Computed values

[r2SCAN+D3(BJ)] Bi3Ga2AlRb3H3 (space group R3) (remark: doubtful: it includes the strain energy of another functional's geometry): ΔE_mix vs. P3m1 RbGaBiH and P3m1 RbAlBiH = 1.895 meV per atom